{"formula": "monoclinic WP4", "sg": "C2/c", "xc": "r²SCAN", "formation enthalpy [eV per atom]": -0.30}
{"formula": "Ni5CuAl4", "sg": "P4/mmm", "xc": "LDA", "remark": "doubtful: it includes the strain energy of another functional's geometry", "formation enthalpy [eV per atom]": -0.55}
{"formula": "monoclinic CdSiPAs", "sg": "Cc", "xc": "PBEsol", "formation enthalpy [eV per atom]": -0.15}
{"formula": "trigonal Ca2SnTe3", "sg": "P-3m1", "xc": "HSE06", "formation enthalpy [eV per atom]": -1.29}